When the etch step (*N)2SiF2 + HF(g) + H2O(g) → (*N)SiF3 + *NH + H2O(g) (HF breaking the Si-N back bond, with H2O as the proton's relay; once the site has reacted with 1 HF) on β-Si3N4(10-10) slab capped with 4.5 NH2/nm² and 4.5 NH/nm² (computational cell spanning 1.32 nm² in the surface plane) is calculated with transition-state theory on rev-vdW-DF2//r2SCAN+rVV10 (remark: r2SCAN+rVV10 missed its lab check on barriers; a lower path may exist), the common logarithm of the rate coefficient in s⁻¹ for crossing the barrier from the adsorbed state at 25 °C is -22.0, the common logarithm of the rate coefficient in s⁻¹ for crossing the barrier from the adsorbed state at 250 °C is -7.0 and the common logarithm of the rate coefficient in s⁻¹ for crossing the barrier from the adsorbed state at 600 °C is 0.9.

When the etch step (*O)3SiF + HF(g) + iPrOH(g) → (*O)2SiF2 + *OH + CH3(CH(CH3)(OH))(g) (HF breaking the Si-O back bond, with iPrOH as the proton's relay) on amorphous SiO2 slab terminated with OH at an areal density of 4.1 nm⁻² (at the Si atom initially bonded to one F (1.58 Å) and three O (1.60, 1.61, 1.63 Å), 1.61 Å bond cleaved, 1.45 nm² surface cell) is calculated with transition-state theory on HSE06-D3(BJ)//r2SCAN+rVV10 (remark: r2SCAN+rVV10 missed its lab check on barriers; a higher saddle may lie on the way; one patch of a glass that a learned potential made; one site of one small amorphous model; the reference surface relaxed to a lower form; the surface is metastable, as it has a lower form), the common logarithm of the rate coefficient in s⁻¹ for crossing the barrier from the adsorbed state at 25 °C is -8.4, the common logarithm of the rate coefficient in s⁻¹ for crossing the barrier from the adsorbed state at 250 °C is 0.4 and the common logarithm of the rate coefficient in s⁻¹ for crossing the barrier from the adsorbed state at 600 °C is 5.1.

We ran transition-state theory on r2SCAN+rVV10 on the reaction Et* + H* → C2H6 (ligand's removal by adsorbed hydrogen; following C2H6 → Et* + H*) on bare Pt(111) (1.07 nm² cell) (remark: not checked against measurements; its electronic state is in doubt) and found that its log₁₀ of the first-order rate constant for barrier crossing at 100 °C, in s⁻¹ is 1.2, its log₁₀ of the first-order rate constant for barrier crossing at 200 °C, in s⁻¹ is 3.8, its log₁₀ of the first-order rate constant for barrier crossing at 300 °C, in s⁻¹ is 5.5 and its log₁₀ of the first-order rate constant for barrier crossing at 400 °C, in s⁻¹ is 6.6.

We ran transition-state theory on RPBE//r2SCAN+rVV10 on the etch step (*Ge)2SiCl2 → the surface without it + SiCl2(g) (SiCl2 leaving; once the site has reacted with 1 HCl) on (2×1)-reconstructed Si0.5Ge0.5(100) surface with each dimer atom terminated by one chlorine atom (at the Si that starts bonded to Cl at 2.05, Cl at 2.07, Ge at 2.40 and Ge at 2.41 Å, whose 2.41 Å bond breaks, whose 2.40 Å bond breaks, 1.22 nm² cell) (remark: r2SCAN+rVV10 missed its lab check on barriers; includes the strain of a crowded layer; one random arrangement of the alloy; the products lie above the transition state; the saddle may be that of another motion; this method's largest rise lies between other states) and found that its base-10 logarithm of the rate constant k (s⁻¹) for crossing the activation barrier at 25 °C is -1.8, its base-10 logarithm of the rate constant k (s⁻¹) for crossing the activation barrier at 250 °C is 4.9 and its base-10 logarithm of the rate constant k (s⁻¹) for crossing the activation barrier at 600 °C is 8.6.

When the etch step (*Si)Si(OH)3 + H2O(g) + H2O(g) → *SiH + H2O(g) + Si(OH)4(g) (H2O breaking the last Si-Si back bond, with a second H2O as the proton's relay; once the site has reacted with 2 H2O) on H-terminated Si(110) (one H per surface Si atom) (computational cell spanning 1.25 nm² in the surface plane) is calculated with transition-state theory on RPBE//r2SCAN+rVV10 (remark: r2SCAN+rVV10 missed its lab check on barriers; a lower path may exist; in some methods the barrier is that of a needless saddle; the relay never takes the proton), the common logarithm of the rate coefficient in s⁻¹ for crossing the barrier from the adsorbed state at 25 °C is -11.5, the common logarithm of the rate coefficient in s⁻¹ for crossing the barrier from the adsorbed state at 250 °C is -1.4 and the common logarithm of the rate coefficient in s⁻¹ for crossing the barrier from the adsorbed state at 600 °C is 4.0.

We ran transition-state theory on HSE06-D3(BJ)//r2SCAN+rVV10 on the reaction Ti(NMe2)3* → Ti(NMe2)2* + NMe2* (further dissociation; following Ti(NMe2)4 → Ti(NMe2)3* + NMe2*; the grafted Ti is bonded to one Ge of the surface) on Ge(100)-p(2×2) with tilted dimers and no adsorbates (cell cross-section 1.28 nm² parallel to the surface) (remark: not checked against measurements; the reference surface isn't in its lowest form) and found that its log₁₀ of the first-order rate constant for barrier crossing at 100 °C, in s⁻¹ is -29.7, its log₁₀ of the first-order rate constant for barrier crossing at 200 °C, in s⁻¹ is -20.6, its log₁₀ of the first-order rate constant for barrier crossing at 300 °C, in s⁻¹ is -14.8 and its log₁₀ of the first-order rate constant for barrier crossing at 400 °C, in s⁻¹ is -10.6.

We ran transition-state theory on r2SCAN+rVV10 on the reaction O-TiCl3* + H2O → O-TiCl2(OH)* + HCl (co-reactant's ligand exchange; following O-H* + TiCl4 → O-TiCl3* + HCl; the grafted Ti is bonded to one O and two OH of the surface) on hydroxylated α-Al2O3(0001) with 15.3 bridging OH per nm² (calculated in a cell of 1.37 square nanometers) (remark: this method missed its lab check on barriers; the products lie above the transition state) and found that its common logarithm of the rate coefficient in s⁻¹ for reaction from the adsorbed state at T = 300 °C is 4.6 and its common logarithm of the rate coefficient in s⁻¹ for reaction from the adsorbed state at T = 400 °C is 5.7.

When the reaction Et* + H* → C2H6 (ligand's removal by adsorbed hydrogen; following C2H6 → Et* + H*) on clean copper (111) surface (cell cross-section 0.88 nm² parallel to the surface) is calculated with transition-state theory on rev-vdW-DF2//r2SCAN+rVV10 (remark: not checked against measurements), the log₁₀ of the first-order rate constant for barrier crossing at 100 °C, in s⁻¹ is 5.8, the log₁₀ of the first-order rate constant for barrier crossing at 200 °C, in s⁻¹ is 7.3, the log₁₀ of the first-order rate constant for barrier crossing at 300 °C, in s⁻¹ is 8.3 and the log₁₀ of the first-order rate constant for barrier crossing at 400 °C, in s⁻¹ is 9.1.

When the reaction N-H* + ZnEt2 → N-ZnEt* + C2H6 (first ligand exchange) on aminated monoclinic HfO2(001), with 3.8 bridging NH2 and 3.8 bridging OH per nm² (calculated in a cell of 1.06 square nanometers) is calculated with transition-state theory on rev-vdW-DF2//r2SCAN+rVV10 (remark: r2SCAN+rVV10 missed its lab check on barriers), the common logarithm of the rate coefficient in s⁻¹ for reaction from the adsorbed state at T = 300 °C is 2.5 and the common logarithm of the rate coefficient in s⁻¹ for reaction from the adsorbed state at T = 400 °C is 4.2.

When the reaction H* + H* → H2(g) (recombinative desorption) at two bonded surface atoms (Ga-H and Sb-H) on otherwise clean GaAs(110) surface (cell cross-section 1.35 nm² parallel to the surface) is calculated with transition-state theory on HSE06-D3(BJ)//r2SCAN+rVV10 (remark: r2SCAN+rVV10 missed its lab check on barriers), the log₁₀ of the first-order rate constant for barrier crossing at 400 °C, in s⁻¹ is 4.9, the log₁₀ of the first-order rate constant for barrier crossing at 550 °C, in s⁻¹ is 6.4 and the log₁₀ of the first-order rate constant for barrier crossing at 700 °C, in s⁻¹ is 7.4.

We ran transition-state theory on r2SCAN+rVV10 on the ligand transfer F* + Hacac → acac* + HF, which hands acac to the added Hf atom (originally bonded to 6 F) on (100) surface of HfF4 with one extra HfF4 unit (simulation cell with a 1.52 nm² cross-section parallel to the surface) (remark: this method missed its lab check on barriers; a higher saddle may lie on the way; a lower path may exist) and found that its log10 of the unimolecular rate constant in s⁻¹ at 150 °C, adsorbed state to transition state is -8.2, its log10 of the unimolecular rate constant in s⁻¹ at 250 °C, adsorbed state to transition state is -4.1 and its log10 of the unimolecular rate constant in s⁻¹ at 350 °C, adsorbed state to transition state is -1.3.

When the reaction H* + H* → H2(g) (recombinative desorption) at two bonded surface atoms (In-H and N-H) on otherwise clean InN(11-20) surface (cell cross-section 1.40 nm² parallel to the surface) is calculated with transition-state theory on HSE06-D3(BJ)//r2SCAN+rVV10 (remark: r2SCAN+rVV10 missed its lab check on barriers), the log₁₀ of the first-order rate constant for barrier crossing at 400 °C, in s⁻¹ is -2.4, the log₁₀ of the first-order rate constant for barrier crossing at 550 °C, in s⁻¹ is 0.4 and the log₁₀ of the first-order rate constant for barrier crossing at 700 °C, in s⁻¹ is 2.4.